DFT results

GGA-PBEsol predicts that L12 Al3Y has a N(E) within ~0.4 eV of EF of 0.308 states/eV per atom. GGA-PBE gives rhombohedral As2BeGe [R3m] a N(E) within ~0.4 eV of EF of 0.065 states/eV per atom.